According to r²SCAN+U, NiFe₂SiO₆ (#12) has a calculated band gap of 2.09 eV.

At the r2SCAN level, ZrNb₂O₅ (#148) shows a calculated band gap of 0.28 eV.

According to r²SCAN+rVV10, Mo₂Se₅ (#1) has a calculated band gap of 1.11 eV.

According to HSE06, GAG (#164) has a calculated band gap of 4.97 eV. As measured, Gd3Al5O12 (garnet, Ia-3d) has an optical gap of 5.87 eV (UV/vis absorption).

According to r²SCAN+rVV10, Ge2S3F2 (C2221) has a calculated band gap of 2.82 eV.

At the r2SCAN level, Zn2RhO4 (Imma) (no spin) shows a calculated band gap of 0.00 eV.

According to HSE06, Cu2MgMn3O8 (P4332) has a calculated band gap of 1.04 eV.

At the r²SCAN+rVV10 level, Fe₄S₃ (#129) shows a calculated band gap of 0.00 eV.

According to r²SCAN+rVV10, PdGa₂Se₄ (#227) has a calculated band gap of 0.00 eV.

At the GW (G₀W₀@r²SCAN) level, BN (Pbam) shows a calculated band gap of 7.40 eV. In experiments on BN (hexagonal, P63/mmc), the band gap is 5.9 eV (direct).

According to r2SCAN, NaTcO(AsO4) (C2/c) has a calculated band gap of 1.29 eV.

At the r²SCAN+rVV10 level, Cu₂GaAl₃P₂Se₄ (#5) shows a calculated band gap of 1.11 eV.